First-principles data

When NbTeSe [Cm] is calculated with HSE06+D3(BJ) (remark: doubtful: this method may have relaxed the cell to another structure than the given one), the volume is 22.6 Å3/atom.

When the Ir-Co-Ni compound IrCo6Ni5 [Immm] is calculated with DFT-LDA (remark: doubtful: it includes the strain energy of another functional's geometry), the ΔE_f is 0.05 eV/atom.

We ran GGA-PBEsol on the (001) surface plane of Au-Hf compound AuHf [P4/nmm] (12.5 Å film) and found that its specific surface energy is 2.53 J m-2.

When a substitutional bismuth impurity at the strontium site in rock-salt SrO [Fm-3m] (1 in 16) is calculated with WC (remark: doubtful: it includes the strain energy of another functional's geometry), the substitutional energy is 5.71 eV.

We ran SOGGA on the Pd-Pt-Ni-Sn compound Pd3Pt3NiSn [Amm2] and found that its computed band gap is 0.00 eV.

In the lab, GeTe (R3m) shows an electron affinity of 4.2 eV (2e+20 carriers per cm³, from Al-Al2O3-GeTe junction, tunnelling). We ran r2SCAN+rVV10 on a two-dimensional (2D) nanosheet of GeTe [P3m1] (1 layer) (remark: doubtful) and found that its EA is 3.49 eV.

When HfZrIr4 [F-43m] is calculated with GGA-PBEsol, the computed band gap is 0.00 eV.

When the Ta-In compound Ta3In [P4/mmm] is calculated with SG4, the electronic density of states near the Fermi level (within about 0.4 eV) is 0.574 states/eV per atom.

We ran MACE-MPA-0+D3(BJ) (machine-learned potential) on a neutral tellurium vacancy in Cd4Hg2Se5Te [P3m1] (48-atom cell, from the pure elements) and found that its E_form is 2.07 eV.

When a substitutional indium impurity at the tin site in Pd-Cu-Sn compound Pd2CuSn [P4/mmm] (1 in 8) is calculated with r²SCAN, the electronic density of states near the Fermi level (within about 0.4 eV) is 0.425 states/eV per atom.

When Ti substituting for Mo in MoN [P3m1] (1 in 18) is calculated with HSE, the electronic density of states near the Fermi level (within about 0.4 eV) is 0.424 states/eV per atom.

We ran SCAN+rVV10 on the (110) surface plane of potassium sodium zinc oxide KNaZnO2 [C2/c] (9.7 Å film) and found that its IP is 3.07 eV.

We ran WC on the (11-20) surface of Al4PAs3 [P3m1] (9.9 Å film) and found that its EA is 3.91 eV.

We ran GW (G₀W₀@r2SCAN) on the cadmium rhodium oxide CdRh2O4 [Fd-3m] and found that its computed width of the largest electronic gap close to E_F is 1.853 eV and its computed ε(lowest unoccupied) − ε(highest occupied) is 1.853 eV.

When a neutral sulfur vacancy (site 1 of 2) in Pt3S2Se2Te2 [P3m1] (36-atom cell, from the pure elements) is calculated with r²SCAN (remark: doubtful: it includes the strain energy of another functional's geometry), the E_form is 1.33 eV.

When the Sr-Pd compound Sr2Pd [I4/mmm] is calculated with SOGGA, the electronic density of states near the Fermi level (within about 0.4 eV) is 0.647 states/eV per atom.

We ran r²SCAN on HgAl2Te2Se2 [P1] and found that its computed band gap is 1.54 eV.

When a neutral nickel vacancy in Mo-Ru-Ni compound MoRu2Ni [P4/mmm] (32-atom cell) is calculated with HSEsol, the electronic density of states near the Fermi level (within about 0.4 eV) is 0.546 states/eV per atom.

When the Hf-Ir-Co compound Hf2IrCo2 [P4/mbm] is calculated with r²SCAN, the ΔE_f is -0.43 eV/atom.

When the (11-20) surface of MgY2GeO6 [R-3] (8.1 Å film) is calculated with HISS, the EA is 2.08 eV.

When Hf2Sn3S10 [P-3m1] is calculated with HSE06+D3(BJ), the computed width of the largest electronic gap close to E_F is 1.968 eV and the computed ε(lowest unoccupied) − ε(highest occupied) is 1.968 eV.

When a neutral gallium vacancy (site 1 of 3) in Y-Zn-Ga compound Y4ZnGa3 [Pmm2] (32-atom cell) is calculated with r²SCAN, the largest displacement magnitude among host-lattice atoms is 0.091 Å.

In the lab, SiO2 (amorphous) shows an electron affinity of 0.9 eV (300 K, approximate). We ran GGA-PBEsol on the (0001) surface plane of low quartz (SiO2) (7.3 Å film) and found that its EA is 4.92 eV.

When a neutral selenium vacancy (next to 1 Cd and 3 Hg) in CdHgSSe [Cm] (32-atom cell) is calculated with DFT-LDA, the computed width of the largest electronic gap close to E_F is 0.663 eV and the computed ε(lowest unoccupied) − ε(highest occupied) is 0.663 eV.